{"formula": "RuRhTi2", "sg": "P4/mmm", "case": "fixed RuRhAl2 cell", "xc": "PBEsol", "density of states within about 0.2 eV of the Fermi level [states/eV per atom]": 0.717, "mean Fermi velocity [10⁵ m/s]": 4.234}
{"formula": "MoNbCN", "sg": "R3m", "case": "at 12 GPa", "xc": "PBE", "density of states within about 0.2 eV of the Fermi level [states/eV per atom]": 0.384, "mean Fermi velocity [10⁵ m/s]": 5.373}
{"formula": "Ir4SiGe3", "sg": "Pm", "case": "fixed Ni4SiGe3 cell", "xc": "LDA", "density of states within about 0.2 eV of the Fermi level [states/eV per atom]": 0.481}
{"formula": "Ti3Nb2CN4", "sg": "R3m", "case": "-2% [0001] uniaxial strain", "xc": "PBE", "density of states within about 0.2 eV of the Fermi level [states/eV per atom]": 0.387}
{"formula": "Ti4GaC2Bi", "sg": "P-6m2", "case": "+0.75% [0001] uniaxial strain", "xc": "PBEsol", "density of states within about 0.2 eV of the Fermi level [states/eV per atom]": 0.479}
{"formula": "hafnium monosilicide", "sg": "Cmmm", "case": "fixed TiSi cell", "xc": "AM05", "remark": "doubtful", "density of states within about 0.2 eV of the Fermi level [states/eV per atom]": 0.322}
{"formula": "HfZr3CN3", "sg": "Amm2", "case": "-1.2% [001] uniaxial strain", "xc": "AM05", "density of states within about 0.2 eV of the Fermi level [states/eV per atom]": 0.257}
{"formula": "PdLi3", "sg": "Pm-3m", "xc": "PBEsol", "density of states within about 0.2 eV of the Fermi level [states/eV per atom]": 0.327}
{"formula": "SnSi4C3Ge2", "sg": "P3m1", "xc": "r2SCAN", "density of states within about 0.2 eV of the Fermi level [states/eV per atom]": 0.124}
{"formula": "CuAl7", "sg": "C2/m", "xc": "PBEsol", "density of states within about 0.2 eV of the Fermi level [states/eV per atom]": 0.377}
{"formula": "Ni2In-type Cu2In", "xc": "PBE", "density of states within about 0.2 eV of the Fermi level [states/eV per atom]": 0.200}
{"formula": "B2 WMo", "sg": "Pm-3m", "case": "-1.5% uniaxial strain along [111]", "xc": "LDA", "density of states within about 0.2 eV of the Fermi level [states/eV per atom]": 0.532, "energy relative to the unstrained cell [meV/atom]": 3.890, "uniaxial stress, positive in tension [GPa]": -5.446}
{"formula": "TlBiMo2O6", "sg": "Pmm2", "xc": "PBEsol", "density of states within about 0.2 eV of the Fermi level [states/eV per atom]": 0.328}
{"formula": "scandium monotelluride", "sg": "P6_3/mmc", "xc": "revTPSS", "density of states within about 0.2 eV of the Fermi level [states/eV per atom]": 0.504}
{"formula": "PbHfNP", "case": "two-dimensional (2D) nanosheet, isotropic in-plane strain of +1.5%", "xc": "PBEsol", "density of states within about 0.2 eV of the Fermi level [states/eV per atom]": 0.272}
{"formula": "alpha-chromium", "xc": "WC", "remark": "doubtful", "density of states within about 0.2 eV of the Fermi level [states/eV per atom]": 0.706, "mean Fermi velocity [10⁵ m/s]": 5.231}